Relaxed structures from a DFT study of Ni at the Σ9 (114)[1-10] symmetric tilt grain boundary in fcc Rh

They can include metastable forms and reference structures, such as a clean host or a free molecule. Learned potentials proposed many of the starting structures, and made any amorphous part.

A slab (1 Ni and 215 Rh atoms, net moment 8.9 μB), relaxed in r2SCAN with the first 32 atoms held:
216
Lattice="10.7498 0 0 5.3749 11.4019 0 0 0 37.09" pbc="T T F"
Rh 3.36 7.096 17.914
Rh 6.048 7.096 17.914
Rh 8.735 7.096 17.914
Rh 11.423 7.096 17.914
Rh 2.017 0.627 18.522
Rh 4.704 0.627 18.522
Rh 7.391 0.627 18.522
Rh 10.079 0.627 18.522
Rh 4.704 5.004 19.015
Rh 7.391 5.004 19.015
Rh 10.079 5.004 19.015
Rh 12.767 5.004 19.015
Rh 4.704 8.548 19.587
Rh 7.391 8.548 19.587
Rh 10.079 8.548 19.587
Rh 12.767 8.548 19.587
Rh 3.36 2.859 19.709
Rh 6.048 2.859 19.709
Rh 8.735 2.859 19.709
Rh 11.423 2.859 19.709
Rh 6.048 10.693 20.263
Rh 8.735 10.693 20.263
Rh 11.423 10.693 20.263
Rh 14.11 10.693 20.263
Rh 3.36 6.315 20.772
Rh 6.048 6.315 20.772
Rh 8.735 6.315 20.772
Rh 11.423 6.315 20.772
Rh 2.017 1.376 21.355
Rh 4.704 1.376 21.355
Rh 7.391 1.376 21.355
Rh 10.079 1.376 21.355
Rh 3.361 5.947 6.498
Rh 6.048 5.947 6.498
Rh 8.736 5.947 6.498
Rh 11.423 5.947 6.498
Rh 3.36 3.238 7.383
Rh 6.047 3.238 7.383
Rh 8.735 3.238 7.383
Rh 11.422 3.238 7.383
Rh 4.704 7.884 7.696
Rh 7.391 7.884 7.696
Rh 10.079 7.884 7.696
Rh 12.766 7.884 7.696
Rh 2.014 0.885 7.955
Rh 4.701 0.885 7.955
Rh 7.389 0.885 7.955
Rh 10.076 0.885 7.955
Rh 4.704 5.326 8.581
Rh 7.392 5.326 8.581
Rh 10.079 5.326 8.581
Rh 12.767 5.326 8.581
Rh 6.048 9.922 8.885
Rh 8.736 9.922 8.885
Rh 11.423 9.922 8.885
Rh 14.111 9.922 8.885
Rh 2.017 2.854 9.573
Rh 4.704 2.854 9.573
Rh 7.392 2.854 9.573
Rh 10.079 2.854 9.573
Rh 6.048 7.318 9.897
Rh 8.736 7.318 9.897
Rh 11.423 7.318 9.897
Rh 14.111 7.318 9.897
Rh 2.017 0.31 10.415
Rh 4.705 0.31 10.415
Rh 7.392 0.31 10.415
Rh 10.079 0.31 10.415
Rh 3.361 4.776 10.811
Rh 6.048 4.776 10.81
Rh 8.736 4.776 10.811
Rh 11.423 4.776 10.81
Rh 4.705 9.211 11.216
Rh 7.393 9.211 11.216
Rh 10.08 9.211 11.216
Rh 12.767 9.211 11.216
Rh 3.361 2.223 11.752
Rh 6.048 2.223 11.752
Rh 8.736 2.223 11.752
Rh 11.423 2.223 11.752
Rh 4.704 6.691 12.119
Rh 7.392 6.691 12.119
Rh 10.079 6.691 12.119
Rh 12.767 6.691 12.119
Rh 6.048 11.081 12.632
Rh 8.736 11.081 12.632
Rh 11.423 11.081 12.632
Rh 14.11 11.081 12.632
Rh 2.017 4.149 13.04
Rh 4.705 4.149 13.04
Rh 7.392 4.149 13.04
Rh 10.079 4.149 13.04
Rh 6.048 8.592 13.503
Rh 8.736 8.592 13.503
Rh 11.423 8.592 13.503
Rh 14.111 8.592 13.503
Rh 2.017 1.558 13.975
Rh 4.704 1.558 13.975
Rh 7.392 1.558 13.975
Rh 10.079 1.558 13.975
Rh 3.36 6.081 14.351
Rh 6.047 6.081 14.351
Rh 8.735 6.081 14.351
Rh 11.422 6.081 14.351
Rh 7.393 10.46 14.943
Rh 10.08 10.46 14.944
Rh 12.767 10.46 14.944
Rh 15.455 10.46 14.943
Rh 3.361 3.476 15.217
Rh 6.048 3.476 15.217
Rh 8.736 3.476 15.217
Rh 11.423 3.476 15.217
Rh 4.704 7.988 15.782
Rh 7.391 7.988 15.782
Rh 10.079 7.988 15.782
Rh 12.766 7.988 15.782
Rh 0.673 0.943 16.233
Rh 3.361 0.943 16.233
Rh 6.048 0.943 16.234
Rh 8.735 0.943 16.234
Rh 4.704 5.368 16.478
Rh 7.391 5.368 16.478
Rh 10.079 5.369 16.478
Rh 12.766 5.368 16.478
Rh 2.017 2.935 17.415
Rh 4.704 2.935 17.415
Rh 7.392 2.934 17.415
Rh 10.079 2.934 17.415
Rh 6.047 9.837 17.38
Rh 8.735 9.837 17.382
Rh 11.422 9.837 17.382
Rh 14.11 9.837 17.381
Rh 2.016 4.14 21.918
Rh 4.703 4.139 21.917
Rh 7.391 4.139 21.918
Rh 10.078 4.139 21.918
Rh 6.048 8.629 21.879
Rh 8.735 8.629 21.876
Rh 11.423 8.629 21.875
Rh 14.111 8.629 21.876
Rh 6.047 11.061 22.81
Rh 8.734 11.062 22.809
Rh 11.422 11.061 22.808
Rh 14.11 11.062 22.809
Rh 4.703 6.649 23.067
Rh 7.392 6.649 23.067
Rh 10.079 6.648 23.067
Rh 12.765 6.648 23.068
Rh 3.36 2.278 23.473
Rh 6.048 2.279 23.473
Rh 8.735 2.278 23.473
Rh 11.423 2.278 23.473
Rh 4.702 9.171 24.081
Rh 7.393 9.171 24.081
Rh 10.079 9.168 24.076
Rh 12.765 9.168 24.076
Rh 3.361 4.752 24.347
Rh 6.048 4.753 24.349
Rh 8.735 4.752 24.347
Rh 11.423 4.753 24.35
Rh 2.016 0.365 24.936
Rh 4.704 0.362 24.933
Rh 7.391 0.362 24.933
Rh 10.079 0.365 24.936
Rh 6.047 7.27 25.34
Rh 8.737 7.269 25.342
Rh 11.423 7.271 25.346
Rh 14.107 7.269 25.342
Rh 2.015 2.874 25.752
Rh 4.703 2.875 25.752
Rh 7.392 2.875 25.753
Rh 10.08 2.874 25.752
Rh 6.048 9.844 26.276
Rh 8.733 9.843 26.267
Rh 11.422 9.844 26.27
Rh 14.112 9.843 26.267
Rh 4.704 5.375 26.627
Rh 7.391 5.375 26.627
Rh 10.077 5.371 26.629
Rh 12.767 5.371 26.629
Rh 3.363 0.957 27.149
Rh 8.732 0.958 27.149
Rh 0.673 0.959 27.154
Rh 6.048 0.956 27.15
Rh 4.703 7.889 27.566
Rh 7.39 7.889 27.566
Rh 10.081 7.891 27.575
Rh 12.762 7.891 27.575
Rh 3.359 3.468 27.982
Rh 6.047 3.464 27.984
Rh 8.736 3.468 27.982
Rh 11.422 3.466 27.987
Rh 7.4 10.462 28.477
Rh 10.088 10.456 28.484
Rh 12.758 10.456 28.484
Rh 15.445 10.463 28.477
Rh 3.36 6.039 28.923
Rh 6.048 6.038 28.921
Rh 8.736 6.039 28.923
Rh 11.423 6.031 28.922
Rh 2.023 1.623 29.431
Rh 4.71 1.621 29.416
Rh 7.386 1.621 29.416
Rh 10.073 1.623 29.431
Rh 6.048 8.573 29.722
Rh 8.734 8.569 29.72
Rh 11.423 8.575 29.736
Rh 14.112 8.569 29.72
Rh 2.02 4.142 30.103
Rh 4.707 4.144 30.103
Rh 7.389 4.144 30.103
Rh 10.076 4.142 30.103
Ni 11.422 11.148 30.486
Rh 6.048 11.108 30.588
Rh 8.746 11.107 30.588
Rh 14.099 11.107 30.588

A slab (1 Ni and 215 Rh atoms, net moment 7 μB), relaxed in r2SCAN with the first 32 atoms held:
216
Lattice="10.7498 0 0 5.3749 11.4019 0 0 0 37.09" pbc="T T F"
Rh 3.36 7.096 17.914
Rh 6.048 7.096 17.914
Rh 8.735 7.096 17.914
Rh 11.423 7.096 17.914
Rh 2.017 0.627 18.522
Rh 4.704 0.627 18.522
Rh 7.391 0.627 18.522
Rh 10.079 0.627 18.522
Rh 4.704 5.004 19.015
Rh 7.391 5.004 19.015
Rh 10.079 5.004 19.015
Rh 12.767 5.004 19.015
Rh 4.704 8.548 19.587
Rh 7.391 8.548 19.587
Rh 10.079 8.548 19.587
Rh 12.767 8.548 19.587
Rh 3.36 2.859 19.709
Rh 6.048 2.859 19.709
Rh 8.735 2.859 19.709
Rh 11.423 2.859 19.709
Rh 6.048 10.693 20.263
Rh 8.735 10.693 20.263
Rh 11.423 10.693 20.263
Rh 14.11 10.693 20.263
Rh 3.36 6.315 20.772
Rh 6.048 6.315 20.772
Rh 8.735 6.315 20.772
Rh 11.423 6.315 20.772
Rh 2.017 1.376 21.355
Rh 4.704 1.376 21.355
Rh 7.391 1.376 21.355
Rh 10.079 1.376 21.355
Rh 3.361 5.946 6.498
Rh 6.048 5.946 6.498
Rh 8.736 5.946 6.498
Rh 11.423 5.946 6.498
Rh 3.36 3.239 7.383
Rh 6.048 3.239 7.383
Rh 8.735 3.239 7.383
Rh 11.423 3.239 7.383
Rh 4.704 7.884 7.696
Rh 7.391 7.884 7.695
Rh 10.079 7.884 7.695
Rh 12.766 7.884 7.696
Rh 2.017 0.885 7.955
Rh 4.704 0.885 7.955
Rh 7.392 0.885 7.955
Rh 10.079 0.885 7.955
Rh 4.705 5.326 8.582
Rh 7.392 5.326 8.582
Rh 10.079 5.326 8.582
Rh 12.767 5.326 8.582
Rh 6.048 9.922 8.886
Rh 8.736 9.922 8.886
Rh 11.423 9.922 8.886
Rh 14.111 9.922 8.886
Rh 2.017 2.854 9.573
Rh 4.705 2.854 9.573
Rh 7.392 2.854 9.573
Rh 10.079 2.854 9.573
Rh 6.049 7.318 9.897
Rh 8.736 7.318 9.897
Rh 11.423 7.319 9.897
Rh 14.111 7.318 9.897
Rh 2.017 0.31 10.415
Rh 4.704 0.31 10.415
Rh 7.392 0.31 10.415
Rh 10.079 0.31 10.415
Rh 3.361 4.776 10.811
Rh 6.048 4.776 10.811
Rh 8.736 4.776 10.811
Rh 11.423 4.776 10.811
Rh 4.705 9.212 11.216
Rh 7.393 9.212 11.216
Rh 10.08 9.212 11.216
Rh 12.767 9.212 11.216
Rh 3.361 2.223 11.752
Rh 6.048 2.223 11.752
Rh 8.736 2.223 11.752
Rh 11.423 2.223 11.752
Rh 4.704 6.691 12.119
Rh 7.392 6.691 12.119
Rh 10.079 6.691 12.119
Rh 12.767 6.691 12.119
Rh 6.048 11.081 12.632
Rh 8.736 11.081 12.632
Rh 11.423 11.081 12.632
Rh 14.11 11.081 12.632
Rh 2.017 4.149 13.04
Rh 4.705 4.149 13.04
Rh 7.392 4.149 13.04
Rh 10.079 4.149 13.04
Rh 6.048 8.592 13.503
Rh 8.736 8.592 13.503
Rh 11.423 8.592 13.503
Rh 14.111 8.592 13.503
Rh 2.017 1.558 13.975
Rh 4.704 1.558 13.975
Rh 7.392 1.558 13.975
Rh 10.079 1.558 13.975
Rh 3.36 6.081 14.351
Rh 6.047 6.081 14.351
Rh 8.735 6.081 14.351
Rh 11.422 6.081 14.351
Rh 7.393 10.46 14.944
Rh 10.08 10.46 14.944
Rh 12.767 10.46 14.944
Rh 15.455 10.46 14.944
Rh 3.361 3.476 15.217
Rh 6.048 3.476 15.217
Rh 8.735 3.476 15.217
Rh 11.423 3.476 15.217
Rh 4.704 7.989 15.782
Rh 7.391 7.989 15.782
Rh 10.079 7.989 15.782
Rh 12.766 7.989 15.782
Rh 0.673 0.943 16.234
Rh 3.361 0.943 16.233
Rh 6.048 0.943 16.234
Rh 8.736 0.943 16.234
Rh 4.704 5.369 16.478
Rh 7.391 5.369 16.478
Rh 10.079 5.369 16.478
Rh 12.766 5.369 16.478
Rh 2.017 2.935 17.415
Rh 4.704 2.935 17.415
Rh 7.392 2.935 17.415
Rh 10.079 2.935 17.415
Rh 6.047 9.837 17.383
Rh 8.735 9.837 17.38
Rh 11.422 9.837 17.384
Rh 14.11 9.837 17.381
Rh 2.015 4.139 21.918
Rh 4.703 4.14 21.919
Rh 7.391 4.14 21.921
Rh 10.078 4.138 21.916
Rh 6.048 8.628 21.876
Rh 8.735 8.629 21.875
Rh 11.423 8.628 21.875
Rh 14.11 8.629 21.875
Rh 6.047 11.062 22.808
Rh 8.734 11.061 22.809
Rh 11.422 11.062 22.809
Rh 14.11 11.061 22.809
Rh 4.703 6.649 23.071
Rh 7.392 6.649 23.071
Rh 10.079 6.647 23.067
Rh 12.766 6.647 23.067
Rh 3.36 2.278 23.473
Rh 6.048 2.279 23.474
Rh 8.735 2.278 23.473
Rh 11.422 2.28 23.474
Rh 4.704 9.171 24.076
Rh 7.39 9.171 24.076
Rh 10.078 9.168 24.076
Rh 12.766 9.169 24.076
Rh 3.36 4.751 24.35
Rh 6.048 4.753 24.351
Rh 8.736 4.751 24.35
Rh 11.423 4.753 24.355
Rh 2.015 0.363 24.934
Rh 4.704 0.362 24.935
Rh 7.391 0.362 24.935
Rh 10.08 0.363 24.934
Rh 6.048 7.272 25.344
Rh 8.733 7.268 25.336
Rh 11.422 7.27 25.341
Rh 14.112 7.268 25.336
Rh 2.018 2.871 25.756
Rh 4.704 2.876 25.753
Rh 7.391 2.876 25.753
Rh 10.077 2.872 25.755
Rh 6.047 9.841 26.275
Rh 8.735 9.843 26.27
Rh 11.422 9.841 26.272
Rh 14.11 9.843 26.27
Rh 4.703 5.376 26.63
Rh 7.391 5.376 26.63
Rh 10.079 5.378 26.632
Rh 12.766 5.377 26.632
Rh 3.359 0.962 27.145
Rh 6.048 0.957 27.149
Rh 8.736 0.962 27.145
Rh 0.673 0.961 27.151
Rh 4.697 7.889 27.571
Rh 7.396 7.889 27.57
Rh 10.083 7.892 27.571
Rh 12.761 7.892 27.571
Rh 3.362 3.464 27.987
Rh 6.047 3.46 27.987
Rh 8.733 3.465 27.987
Rh 11.422 3.469 27.986
Rh 7.396 10.459 28.473
Rh 10.082 10.452 28.472
Rh 12.763 10.452 28.472
Rh 15.45 10.459 28.473
Rh 3.357 6.039 28.919
Rh 6.048 6.039 28.924
Rh 8.737 6.039 28.919
Rh 11.422 6.049 28.92
Rh 2.017 1.625 29.426
Rh 4.705 1.617 29.429
Rh 7.392 1.618 29.43
Rh 10.08 1.625 29.426
Ni 11.423 8.599 29.615
Rh 6.048 8.569 29.723
Rh 8.752 8.569 29.724
Rh 14.094 8.569 29.724
Rh 2.016 4.145 30.104
Rh 4.704 4.146 30.101
Rh 7.392 4.146 30.101
Rh 10.079 4.145 30.104
Rh 6.048 11.105 30.585
Rh 8.738 11.107 30.58
Rh 11.423 11.08 30.577
Rh 14.107 11.107 30.58

A slab (1 Ni and 215 Rh atoms, net moment 6.2 μB), relaxed in r2SCAN with the first 32 atoms held:
216
Lattice="10.7498 0 0 5.3749 11.4019 0 0 0 37.09" pbc="T T F"
Rh 3.36 7.096 17.914
Rh 6.048 7.096 17.914
Rh 8.735 7.096 17.914
Rh 11.423 7.096 17.914
Rh 2.017 0.627 18.522
Rh 4.704 0.627 18.522
Rh 7.391 0.627 18.522
Rh 10.079 0.627 18.522
Rh 4.704 5.004 19.015
Rh 7.391 5.004 19.015
Rh 10.079 5.004 19.015
Rh 12.767 5.004 19.015
Rh 4.704 8.548 19.587
Rh 7.391 8.548 19.587
Rh 10.079 8.548 19.587
Rh 12.767 8.548 19.587
Rh 3.36 2.859 19.709
Rh 6.048 2.859 19.709
Rh 8.735 2.859 19.709
Rh 11.423 2.859 19.709
Rh 6.048 10.693 20.263
Rh 8.735 10.693 20.263
Rh 11.423 10.693 20.263
Rh 14.11 10.693 20.263
Rh 3.36 6.315 20.772
Rh 6.048 6.315 20.772
Rh 8.735 6.315 20.772
Rh 11.423 6.315 20.772
Rh 2.017 1.376 21.355
Rh 4.704 1.376 21.355
Rh 7.391 1.376 21.355
Rh 10.079 1.376 21.355
Rh 3.359 5.968 6.511
Rh 6.05 5.967 6.511
Rh 8.734 5.956 6.504
Rh 11.425 5.956 6.504
Rh 3.362 3.242 7.39
Rh 6.046 3.241 7.391
Rh 8.733 3.237 7.387
Rh 11.426 3.237 7.387
Rh 4.704 7.884 7.707
Rh 7.397 7.902 7.705
Rh 10.079 7.893 7.703
Rh 12.761 7.903 7.705
Rh 4.705 0.833 8.036
Rh 2.019 0.884 7.96
Rh 7.392 0.884 7.96
Rh 10.08 0.884 7.96
Rh 4.705 5.311 8.585
Rh 7.393 5.322 8.583
Rh 10.08 5.33 8.584
Rh 12.767 5.322 8.583
Rh 6.05 9.925 8.891
Rh 14.109 9.924 8.892
Rh 8.739 9.951 8.9
Rh 11.421 9.952 8.899
Rh 2.019 2.847 9.579
Rh 4.704 2.824 9.582
Rh 7.39 2.847 9.579
Rh 10.079 2.854 9.575
Rh 6.051 7.32 9.903
Rh 8.737 7.325 9.898
Rh 11.423 7.325 9.898
Rh 14.109 7.32 9.903
Rh 2.029 0.31 10.426
Ni 4.704 0.304 10.445
Rh 7.38 0.31 10.426
Rh 10.079 0.313 10.422
Rh 3.363 4.77 10.809
Rh 6.046 4.77 10.809
Rh 8.734 4.776 10.81
Rh 11.425 4.776 10.81
Rh 4.705 9.213 11.22
Rh 7.398 9.217 11.221
Rh 10.08 9.239 11.209
Rh 12.761 9.217 11.221
Rh 3.369 2.206 11.749
Rh 6.039 2.207 11.749
Rh 8.733 2.224 11.756
Rh 11.426 2.224 11.756
Rh 4.704 6.687 12.118
Rh 7.391 6.691 12.12
Rh 10.079 6.698 12.114
Rh 12.767 6.691 12.12
Rh 6.05 11.082 12.637
Rh 8.742 11.08 12.64
Rh 11.417 11.08 12.64
Rh 14.108 11.082 12.637
Rh 2.02 4.146 13.039
Rh 4.705 4.144 13.039
Rh 7.389 4.146 13.039
Rh 10.079 4.157 13.038
Rh 6.048 8.592 13.503
Rh 8.737 8.591 13.501
Rh 11.422 8.591 13.501
Rh 14.111 8.592 13.503
Rh 2.017 1.558 13.976
Rh 4.704 1.557 13.974
Rh 7.391 1.558 13.976
Rh 10.079 1.56 13.974
Rh 8.733 6.076 14.348
Rh 11.425 6.076 14.348
Rh 3.361 6.08 14.351
Rh 6.046 6.08 14.351
Rh 7.392 10.458 14.947
Rh 10.08 10.457 14.943
Rh 12.768 10.458 14.947
Rh 15.455 10.461 14.944
Rh 3.361 3.475 15.217
Rh 6.048 3.475 15.217
Rh 8.736 3.477 15.217
Rh 11.422 3.477 15.217
Rh 4.704 7.988 15.782
Rh 7.392 7.984 15.781
Rh 10.079 7.987 15.78
Rh 12.765 7.984 15.781
Rh 0.673 0.946 16.234
Rh 3.361 0.942 16.234
Rh 6.047 0.942 16.234
Rh 8.736 0.946 16.234
Rh 4.704 5.369 16.478
Rh 7.392 5.368 16.479
Rh 10.079 5.369 16.478
Rh 12.765 5.368 16.479
Rh 2.017 2.935 17.415
Rh 4.704 2.935 17.415
Rh 7.391 2.935 17.415
Rh 10.079 2.935 17.415
Rh 6.049 9.84 17.368
Rh 8.735 9.835 17.386
Rh 11.422 9.835 17.385
Rh 14.108 9.84 17.369
Rh 2.016 4.139 21.917
Rh 4.703 4.139 21.919
Rh 7.391 4.139 21.917
Rh 10.078 4.139 21.918
Rh 6.048 8.629 21.876
Rh 8.735 8.629 21.876
Rh 11.423 8.629 21.876
Rh 14.11 8.629 21.876
Rh 6.047 11.062 22.809
Rh 8.735 11.061 22.809
Rh 11.422 11.061 22.809
Rh 14.11 11.062 22.809
Rh 4.704 6.648 23.067
Rh 7.391 6.648 23.067
Rh 10.079 6.648 23.067
Rh 12.766 6.648 23.067
Rh 3.36 2.279 23.474
Rh 6.048 2.279 23.473
Rh 8.735 2.279 23.473
Rh 11.422 2.279 23.473
Rh 4.704 9.17 24.077
Rh 7.391 9.169 24.077
Rh 10.079 9.169 24.077
Rh 12.766 9.17 24.077
Rh 3.361 4.753 24.35
Rh 6.048 4.753 24.35
Rh 8.736 4.753 24.35
Rh 11.423 4.753 24.35
Rh 2.016 0.363 24.935
Rh 4.704 0.363 24.935
Rh 7.391 0.363 24.935
Rh 10.079 0.363 24.935
Rh 6.048 7.27 25.341
Rh 8.735 7.27 25.341
Rh 11.422 7.27 25.341
Rh 14.11 7.27 25.341
Rh 2.016 2.875 25.753
Rh 4.704 2.875 25.753
Rh 7.391 2.875 25.753
Rh 10.079 2.875 25.753
Rh 6.048 9.843 26.273
Rh 8.735 9.843 26.273
Rh 11.422 9.843 26.273
Rh 14.11 9.843 26.273
Rh 4.704 5.375 26.63
Rh 7.391 5.375 26.63
Rh 10.079 5.375 26.63
Rh 12.766 5.375 26.63
Rh 0.673 0.959 27.148
Rh 3.36 0.959 27.148
Rh 6.048 0.959 27.148
Rh 8.735 0.959 27.148
Rh 4.703 7.888 27.569
Rh 7.39 7.888 27.569
Rh 10.078 7.888 27.569
Rh 12.765 7.888 27.569
Rh 3.36 3.464 27.984
Rh 6.047 3.464 27.984
Rh 8.735 3.464 27.984
Rh 11.422 3.464 27.984
Rh 7.392 10.46 28.474
Rh 10.079 10.46 28.474
Rh 12.767 10.46 28.474
Rh 15.454 10.46 28.474
Rh 3.36 6.038 28.925
Rh 6.048 6.038 28.925
Rh 8.735 6.038 28.925
Rh 11.423 6.038 28.925
Rh 2.017 1.624 29.428
Rh 4.705 1.624 29.428
Rh 7.392 1.624 29.428
Rh 10.08 1.624 29.428
Rh 6.048 8.568 29.725
Rh 8.736 8.568 29.725
Rh 11.423 8.568 29.725
Rh 14.11 8.568 29.725
Rh 2.017 4.142 30.102
Rh 4.704 4.142 30.102
Rh 7.392 4.142 30.102
Rh 10.079 4.142 30.102
Rh 6.048 11.108 30.59
Rh 8.735 11.108 30.59
Rh 11.423 11.108 30.59
Rh 14.11 11.108 30.59

A slab (1 Ni and 216 Rh atoms, net moment 7.2 μB), relaxed in r2SCAN with the first 32 atoms held:
217
Lattice="10.7498 0 0 5.3749 11.4019 0 0 0 37.09" pbc="T T F"
Rh 3.36 7.096 17.914
Rh 6.048 7.096 17.914
Rh 8.735 7.096 17.914
Rh 11.423 7.096 17.914
Rh 2.017 0.627 18.522
Rh 4.704 0.627 18.522
Rh 7.391 0.627 18.522
Rh 10.079 0.627 18.522
Rh 4.704 5.004 19.015
Rh 7.391 5.004 19.015
Rh 10.079 5.004 19.015
Rh 12.767 5.004 19.015
Rh 4.704 8.548 19.587
Rh 7.391 8.548 19.587
Rh 10.079 8.548 19.587
Rh 12.767 8.548 19.587
Rh 3.36 2.859 19.709
Rh 6.048 2.859 19.709
Rh 8.735 2.859 19.709
Rh 11.423 2.859 19.709
Rh 6.048 10.693 20.263
Rh 8.735 10.693 20.263
Rh 11.423 10.693 20.263
Rh 14.11 10.693 20.263
Rh 3.36 6.315 20.772
Rh 6.048 6.315 20.772
Rh 8.735 6.315 20.772
Rh 11.423 6.315 20.772
Rh 2.017 1.376 21.355
Rh 4.704 1.376 21.355
Rh 7.391 1.376 21.355
Rh 10.079 1.376 21.355
Rh 3.361 5.947 6.499
Rh 6.048 5.947 6.499
Rh 8.736 5.947 6.499
Rh 11.423 5.947 6.499
Rh 3.36 3.239 7.383
Rh 6.048 3.239 7.383
Rh 8.735 3.239 7.383
Rh 11.422 3.239 7.383
Rh 4.704 7.884 7.696
Rh 7.391 7.884 7.696
Rh 10.079 7.884 7.696
Rh 12.766 7.884 7.696
Rh 2.015 0.885 7.955
Rh 4.702 0.885 7.955
Rh 7.39 0.885 7.955
Rh 10.077 0.885 7.955
Rh 4.705 5.325 8.581
Rh 7.392 5.325 8.581
Rh 10.079 5.325 8.581
Rh 12.767 5.325 8.582
Rh 6.048 9.922 8.885
Rh 8.736 9.922 8.885
Rh 11.423 9.922 8.885
Rh 14.111 9.922 8.885
Rh 2.017 2.854 9.573
Rh 4.705 2.854 9.573
Rh 7.392 2.854 9.573
Rh 10.079 2.854 9.573
Rh 6.048 7.318 9.897
Rh 8.736 7.318 9.897
Rh 11.423 7.318 9.898
Rh 14.111 7.318 9.898
Rh 2.017 0.31 10.415
Rh 4.705 0.31 10.415
Rh 7.392 0.31 10.415
Rh 10.079 0.31 10.415
Rh 3.361 4.776 10.811
Rh 6.048 4.776 10.811
Rh 8.736 4.776 10.811
Rh 11.423 4.776 10.811
Rh 4.705 9.212 11.216
Rh 7.393 9.212 11.216
Rh 10.08 9.212 11.216
Rh 12.767 9.212 11.216
Rh 3.361 2.223 11.752
Rh 6.048 2.223 11.752
Rh 8.736 2.223 11.752
Rh 11.423 2.223 11.752
Rh 4.704 6.691 12.119
Rh 7.392 6.691 12.119
Rh 10.079 6.691 12.119
Rh 12.767 6.691 12.119
Rh 6.048 11.081 12.632
Rh 8.736 11.081 12.632
Rh 11.423 11.081 12.632
Rh 14.11 11.081 12.632
Rh 2.017 4.149 13.04
Rh 4.705 4.149 13.04
Rh 7.392 4.149 13.04
Rh 10.079 4.149 13.04
Rh 6.048 8.592 13.503
Rh 8.736 8.592 13.503
Rh 11.423 8.592 13.503
Rh 14.111 8.592 13.503
Rh 2.017 1.558 13.975
Rh 4.704 1.558 13.975
Rh 7.392 1.558 13.975
Rh 10.079 1.558 13.975
Rh 3.36 6.081 14.351
Rh 6.047 6.081 14.351
Rh 8.735 6.081 14.351
Rh 11.422 6.081 14.351
Rh 7.393 10.46 14.943
Rh 10.08 10.46 14.944
Rh 12.767 10.46 14.944
Rh 15.455 10.46 14.944
Rh 3.361 3.476 15.217
Rh 6.048 3.476 15.217
Rh 8.735 3.476 15.217
Rh 11.423 3.476 15.217
Rh 4.704 7.988 15.782
Rh 7.391 7.989 15.782
Rh 10.079 7.989 15.782
Rh 12.766 7.989 15.782
Rh 0.673 0.943 16.234
Rh 3.361 0.943 16.234
Rh 6.048 0.943 16.233
Rh 8.736 0.943 16.234
Rh 4.704 5.369 16.478
Rh 7.391 5.369 16.478
Rh 10.079 5.369 16.478
Rh 12.766 5.369 16.478
Rh 2.017 2.935 17.415
Rh 4.704 2.935 17.415
Rh 7.392 2.935 17.414
Rh 10.079 2.935 17.415
Rh 6.047 9.837 17.381
Rh 8.735 9.837 17.381
Rh 11.422 9.837 17.382
Rh 14.11 9.837 17.382
Rh 2.016 4.138 21.915
Rh 4.702 4.139 21.919
Rh 7.391 4.135 21.912
Rh 10.08 4.14 21.92
Rh 6.047 8.63 21.876
Rh 8.736 8.63 21.876
Rh 11.423 8.629 21.876
Rh 14.109 8.629 21.877
Rh 6.047 11.062 22.809
Rh 8.735 11.062 22.809
Rh 11.422 11.061 22.81
Rh 14.109 11.061 22.809
Rh 4.703 6.65 23.068
Rh 10.079 6.65 23.068
Rh 12.766 6.648 23.069
Rh 7.391 6.652 23.067
Rh 3.359 2.279 23.474
Rh 6.046 2.274 23.476
Rh 8.737 2.275 23.475
Rh 11.423 2.279 23.474
Rh 4.703 9.17 24.078
Rh 7.391 9.172 24.078
Rh 10.079 9.17 24.078
Rh 12.766 9.169 24.079
Rh 6.054 4.749 24.331
Rh 8.729 4.749 24.332
Rh 3.364 4.753 24.349
Rh 11.419 4.753 24.349
Rh 2.016 0.364 24.935
Rh 4.704 0.362 24.938
Rh 7.391 0.359 24.938
Rh 10.079 0.362 24.938
Rh 6.048 7.268 25.338
Rh 8.735 7.268 25.338
Rh 11.423 7.271 25.346
Rh 14.109 7.271 25.346
Rh 7.391 2.873 25.749
Rh 2.016 2.876 25.754
Rh 4.708 2.877 25.752
Rh 10.075 2.877 25.752
Rh 6.048 9.844 26.274
Rh 8.735 9.844 26.274
Rh 11.421 9.841 26.279
Rh 14.11 9.841 26.278
Rh 4.708 5.374 26.622
Rh 7.391 5.371 26.622
Rh 10.074 5.373 26.622
Rh 12.766 5.372 26.62
Rh 0.676 0.968 27.147
Rh 3.356 0.968 27.147
Rh 6.046 0.957 27.151
Rh 8.736 0.957 27.151
Rh 4.706 7.891 27.57
Rh 7.39 7.887 27.57
Rh 10.075 7.891 27.569
Rh 12.765 7.892 27.575
Rh 3.359 3.468 27.989
Rh 6.046 3.463 27.986
Rh 8.736 3.462 27.986
Rh 11.423 3.468 27.989
Rh 7.392 10.456 28.474
Rh 10.076 10.463 28.478
Rh 12.766 10.459 28.482
Rh 15.456 10.463 28.478
Rh 3.394 6.026 28.914
Rh 6.053 6.033 28.919
Rh 8.729 6.033 28.919
Rh 11.388 6.027 28.914
Rh 2.017 1.63 29.428
Rh 4.705 1.623 29.428
Rh 7.392 1.621 29.433
Rh 10.08 1.623 29.428
Rh 6.048 8.571 29.729
Rh 8.736 8.57 29.729
Rh 11.419 8.568 29.762
Rh 14.114 8.568 29.762
Rh 4.713 4.136 30.116
Rh 7.391 4.134 30.103
Rh 10.07 4.136 30.116
Rh 2.017 4.171 30.129
Rh 6.05 11.111 30.591
Rh 8.733 11.111 30.591
Rh 11.419 11.109 30.596
Rh 14.114 11.11 30.596
Ni 12.766 6.69 30.815
